Computed values

At the HSE06 on r2SCAN+rVV10 geometries level, Ca/Hf co-doped zinc-blende Al0.67Sc0.33N (2.08% Ca and 2.08% Hf, as fractions of cation sites) (fully relaxed Al30Sc16HfCaN48 supercell, one special quasi-random structure) (remark: not checked against measurements) shows an energy relative to the wurtzite-type (B4) structure of 125.9 meV per formula unit.

According to transition-state theory on r2SCAN+rVV10 (no better than guessing on published processes), the initial uptake of Mo(CO)6 with no inhibitor on bare Mo(110) versus amorphous Si2N2O with 1.7 NH2, 3.4 OH and 3.4 NH per nm² (precursor at 10 Pa) (remark: this method missed its lab check on sticking probabilities; first steps on ideal surfaces, not a film's selectivity; one patch of a glass that a learned potential made; the slab has a lower form; this approach missed its lab check on selectivity; uptake on Mo(110) may be too high) has a log10 of the ratio of the uptake rate on Mo(110) to that on Si2N2O at 150 °C of 11.7, a log10 of the ratio of the uptake rate on Mo(110) to that on Si2N2O at 250 °C of 10.2 and a log10 of the ratio of the uptake rate on Mo(110) to that on Si2N2O at 350 °C of 9.1.

According to rev-vdW-DF2, OH_ads → H_ads + O_ads on CoSi2(111), Si-terminated (remark: this method missed its lab check) has an activation energy (Ea) relative to the adsorbed reactant state of 0.96 eV.

According to DD-PBE0, H interstitial in amorphous In-Ga-O (In:Ga = 1:2) (number of atoms: 180, sample index: 6) (remark: a learned potential made the glass; the activation energy is too high, to judge by measurements) has an Em (long-range, from the deepest site), q = +1 of 1.25 eV.